Computed values

r2SCAN meta-GGA gives CoPt7 (Fm-3m) a phonon cut-off frequency ν_max of 205 cm⁻¹, a mean phonon frequency of 126 cm⁻¹, a θ_D (from mean phonon frequency) of 241 K, a max. phononic bandgap width of 0 cm⁻¹, a phonon zero-point energy E_ZP of 23.4 meV/atom and a mass-specific isochoric heat capacity at 298 K of 0.135 kJ/(kg K).
r2SCAN meta-GGA predicts that HfGe2O6 (C2/c, monoclinic) has a phonon cut-off frequency ν_max of 996 cm⁻¹, an ω_LO,max at Γ of 996 cm⁻¹, a mean phonon frequency of 404 cm⁻¹, a θ_D (from mean phonon frequency) of 776 K, a max. phononic bandgap width of 70 cm⁻¹ and a phonon zero-point energy E_ZP of 75.2 meV/atom.
r2SCAN meta-GGA predicts that barium yttrium oxide (Cmcm, orthorhombic) has a phonon cut-off frequency ν_max of 600 cm⁻¹, an ω_LO,max at Γ of 600 cm⁻¹, a mean phonon frequency of 274 cm⁻¹, a θ_D (from mean phonon frequency) of 525 K, a max. phononic bandgap width of 0 cm⁻¹ and a phonon zero-point energy E_ZP of 50.9 meV/atom.
r²SCAN+rVV10 predicts that alpha-tin(II) sulfide (Pnma, orthorhombic) has a phonon cut-off frequency ν_max of 292 cm⁻¹, a mean phonon frequency of 149 cm⁻¹, a θ_D (from mean phonon frequency) of 287 K, a max. phononic bandgap width of 44 cm⁻¹, a phonon zero-point energy E_ZP of 27.8 meV/atom and a mass-specific isochoric heat capacity at 298 K of 0.314 kJ/(kg K). Experimentally, it has a Debye temperature of 270 K (orthorhombic, 80 K).
r2SCAN meta-GGA gives NiErSi3 (Cmmm, orthorhombic) a phonon cut-off frequency ν_max of 485 cm⁻¹, a mean phonon frequency of 247 cm⁻¹, a θ_D (from mean phonon frequency) of 473 K, a max. phononic bandgap width of 24 cm⁻¹, a phonon zero-point energy E_ZP of 45.9 meV/atom and a mass-specific isochoric heat capacity at 298 K of 0.351 kJ/(kg K).
r²SCAN+U predicts that antifluorite CoLi6O4 has a phonon cut-off frequency ν_max of 741 cm⁻¹, an ω_LO,max at Γ of 734 cm⁻¹, a mean phonon frequency of 409 cm⁻¹, a θ_D (from mean phonon frequency) of 784 K, a max. phononic bandgap width of 8 cm⁻¹ and a phonon zero-point energy E_ZP of 76.0 meV/atom.
r²SCAN+rVV10 gives SmK2P2S7 (C2, monoclinic) a phonon cut-off frequency ν_max of 648 cm⁻¹, an ω_LO,max at Γ of 648 cm⁻¹, a mean phonon frequency of 233 cm⁻¹, a θ_D (from mean phonon frequency) of 447 K, a max. phononic bandgap width of 100 cm⁻¹ and a phonon zero-point energy E_ZP of 43.3 meV/atom.
r²SCAN+U predicts that CrBa2SbO6 (Fm-3m, cubic) has a phonon cut-off frequency ν_max of 744 cm⁻¹, a mean phonon frequency of 312 cm⁻¹, a θ_D (from mean phonon frequency) of 599 K, a max. phononic bandgap width of 99 cm⁻¹, a phonon zero-point energy E_ZP of 58.1 meV/atom and a mass-specific isochoric heat capacity at 298 K of 0.372 kJ/(kg K).
r2SCAN meta-GGA predicts that SrPdF5 (C2/c) has a phonon cut-off frequency ν_max of 648 cm⁻¹, an ω_LO,max at Γ of 648 cm⁻¹, a mean phonon frequency of 244 cm⁻¹, a θ_D (from mean phonon frequency) of 468 K, a max. phononic bandgap width of 25 cm⁻¹ and a phonon zero-point energy E_ZP of 45.4 meV/atom.
r²SCAN+rVV10 predicts that AgBaP (P63/mmc, hexagonal) has a phonon cut-off frequency ν_max of 289 cm⁻¹, an ω_LO,max at Γ of 261 cm⁻¹, a mean phonon frequency of 132 cm⁻¹, a θ_D (from mean phonon frequency) of 252 K, a max. phononic bandgap width of 6 cm⁻¹ and a phonon zero-point energy E_ZP of 24.5 meV/atom.
r²SCAN+U gives CeLiO2 (P21/c, monoclinic) a phonon cut-off frequency ν_max of 643 cm⁻¹, an ω_LO,max at Γ of 643 cm⁻¹, a mean phonon frequency of 306 cm⁻¹, a θ_D (from mean phonon frequency) of 586 K, a max. phononic bandgap width of 17 cm⁻¹ and a phonon zero-point energy E_ZP of 56.8 meV/atom.
r2SCAN meta-GGA gives SrAg2F8 (I422) a phonon cut-off frequency ν_max of 631 cm⁻¹, an ω_LO,max at Γ of 631 cm⁻¹, a mean phonon frequency of 257 cm⁻¹, a θ_D (from mean phonon frequency) of 492 K, a max. phononic bandgap width of 183 cm⁻¹ and a phonon zero-point energy E_ZP of 47.7 meV/atom.